First-principles data

β-Si3N4(0001), bare and reconstructed, one impact of a neutral 25 eV H atom, incident along the normal, on a line that passes 1.78 Å from N 0.8 Å below the top and 0.46 Å from Si 1.9 Å below the top, slab at 0 K, depths below the host's highest atom, negative above it by r2SCAN molecular dynamics (remark: one trajectory, not a mean) => depth of the incident particle at 0.1 fs -1.46 Å, depth of the incident particle at 1 fs -0.83 Å, depth of the incident particle at 1.9 fs -0.20 Å, depth of the incident particle at 2.9 fs 0.43 Å, depth of the incident particle at 3.8 fs 1.05 Å, depth of the incident particle at 4.4 fs 1.30 Å